Simulation summary

Cs4Au2AsP (space group Amm2) by r²SCAN+D3(BJ) (remark: doubtful: it includes the strain energy of another functional's geometry) -> energy of mixing from Cs2AuAs and Cs2AuP in the Cmcm structure -0.450 meV/atom